Computed values

| Compound | Symmetry | System | Method | Result | lab value |
|---|---|---|---|---|---|
| γ-CuCl | - | - | DFT (PBE) | mass density 4.083 g/cm^3; mean NN distance 2.356 angstrom; unit-cell parameter a 5.441 angstrom; min. NN distance for Cu 2.356 angstrom | density 4.136 g/cm³ (zincblende), a = 5.41 Å (zincblende (B3), 298 K) |
| ScGe2TaO8 | I-4 | - | DFT (PBE) | mass density 6.698 g/cm^3; mean NN distance 1.846 angstrom; unit-cell parameter a 4.842 angstrom; c 10.55 angstrom; d_avg (Ge site to first-shell neighbours) 2.093 angstrom | - |
| NaBaHfBiO6 | F-43m, #216 | uniaxial [110] strain of -2.25% | r2SCAN meta-GGA | mass density 7.594 g/cm^3; mean NN distance 2.204 angstrom; shortest Hf–X distance (X in the first shell) 2.043 angstrom; largest Hf–ligand distance in the first coordination shell 2.070 angstrom; strain averaged over the two transverse directions 0.651 % | - |
| HfTaSi2 | P4/mmm | - | r2SCAN meta-GGA | mass density 9.659 g/cm^3; mean NN distance 2.609 angstrom; unit-cell parameter a 3.700 angstrom; c 5.218 angstrom; ⟨d⟩ from the Si site to its 6 NNs 2.614 angstrom | - |
| zinc-blende InP | F-43m | +2.4% uniaxial strain along [001] | DFT (PBEsol) | mass density 4.728 g/cm^3; mean NN distance 2.553 angstrom; shortest P–X distance (X in the first shell) 2.553 angstrom; largest P–ligand distance in the first coordination shell 2.553 angstrom; strain averaged over the two transverse directions -0.835 % | unstrained InP (F-43m): density 4.78 g/cm³ (single crystal, 298 K) |
| AlPNAs | P-6m2, #187 | - | PBE+D3(BJ) | mass density 3.763 g/cm^3; mean NN distance 2.164 angstrom; unit-cell parameter a 3.748 angstrom; c 5.328 angstrom; ⟨d⟩ from the P site to its 3 NNs 2.164 angstrom | - |
| SbO2 | Fm-3m | - | DFT (PBEsol) | mass density 7.110 g/cm^3; mean NN distance 2.268 angstrom; unit-cell parameter a 5.237 angstrom; min. NN distance for Sb 2.268 angstrom | SbO2 (cervantite, Pna21): density 6.64 g/cm³ (synthetic) |
| Ge3S2Se | I4/mmm, #139 | - | DFT (PBE) | mass density 4.758 g/cm^3; mean NN distance 2.693 angstrom; unit-cell parameter a 3.903 angstrom; c 16.54 angstrom; ⟨d⟩ from the Ge site to its 6 NNs 2.759 angstrom | - |